DFT results

| formula | symmetry | functional | remark | result |
|---|---|---|---|---|
| Co4RhFe | Amm2, no. 38 | vdW-DF-C09 | doubtful: it includes the strain energy of another functional's geometry | formation energy 0.05 eV/atom |
| AuMg4 | I4/mmm | r2SCAN+SOC | - | density of states within about 0.2 eV of the Fermi level 0.326 states/eV per atom |